## interstitial O in amorphous In-Ga-Zn oxide (In:Ga:Zn = 3:2:1), at a site where it rests at charge 0 as a peroxide ion, with O bonded to In at 2.28 Å, In at 2.43 Å, In at 2.49 Å, and O bonded to In at 2.14 Å, In at 2.20 Å, In at 2.43 Å
DD-PBE0 results
remark: a learned potential made the glass; not checked against measurements, and a related check on crystals missed; a single hole may be bound too weakly; one site in one model; a lower form of another sort isn't counted
effective correlation energy U: -0.56 eV